Simulation summary

According to HISS, LaIBr2 [Cmc21] (-1% uniaxial strain along [100]) has a calculated band gap of 3.94 eV.

According to optB88-vdW, tetragonal barium platinum oxide Ba3PtO4 [I4/mmm, no. 139] has a calculated band gap of 1.90 eV.

According to DD-r2SCANH, monoclinic BeAlSiPN2 [Cc, no. 9] has a calculated band gap of 2.62 eV.

According to HISS, rhombohedral Sr2BiSbO6 [R-3, no. 148] (at 2 GPa) has a calculated band gap of 3.94 eV.

According to GW (G₀W₀@HSE06), triclinic SrAs2S4 [P1, no. 1] has a calculated band gap of 2.77 eV.

At the HISS level, cubic Hf-Sn compound Hf3Sn [Pm-3m, no. 221] shows a calculated band gap of 0.00 eV.

At the DD-r2SCANH level, monoclinic lutetium vanadium oxide LuVO4 [P2/c, no. 13] shows a calculated band gap of 3.67 eV. As measured, LuVO4 (I41/amd) has a band gap of 3.8 eV (single crystal).

At the DFT (PBEsol) level, TiV2 [Cmmm] shows a calculated band gap of 0.00 eV.

At the r2SCAN+SOC level, Ti4AsInN2 [P-6m2] shows a calculated band gap of 0.00 eV.

According to r2SCAN+D3(BJ), alpha-WCl6 has a calculated band gap of 1.88 eV.

At the HSE06+D3(BJ) level, monoclinic SbInSe2Te [Cm, no. 8] (on the lattice of SbGaSe2Te) (remark: doubtful: it relaxed to a cell whose proportions differ from the given one's by over 8%) shows a calculated band gap of 0.00 eV.

According to HSE06 hybrid DFT, tetragonal Cu-In-Sn compound CuInSn [P42/mmc, no. 131] has a calculated band gap of 0.00 eV.